We ran r2SCAN on TmCoSn [Pnma] and found that its rigidity modulus is 51.8 GPa, its Young's modulus is 128 GPa, its Poisson ratio (ν) is 0.24, its ρ is 9.51 g/cm³, its inverse volume compressibility is 79.7 GPa and its universal anisotropy factor A_U is 0.16. We ran r2SCAN on Zr4InGe7 [I-4m2] and found that its rigidity modulus is 75.1 GPa, its Young's modulus is 185 GPa, its Poisson ratio (ν) is 0.23, its ρ is 7.32 g/cm³, its inverse volume compressibility is 113 GPa and its universal anisotropy factor A_U is 0.21. When the lanthanum platinum germanide La2Pt3Ge [Pmm2] is calculated with r2SCAN, the rigidity modulus is 18.5 GPa, the Young's modulus is 52.6 GPa, the Poisson ratio (ν) is 0.42, the ρ is 11.4 g/cm³, the inverse volume compressibility is 99.6 GPa and the universal anisotropy factor A_U is 3.8. We ran r2SCAN on the Ca-Pd-Ag compound Ca2PdAg [P4/mmm] and found that its rigidity modulus is 22.0 GPa, its Young's modulus is 57.4 GPa, its Poisson ratio (ν) is 0.30, its ρ is 5.25 g/cm³, its inverse volume compressibility is 48.7 GPa and its universal anisotropy factor A_U is 0.05.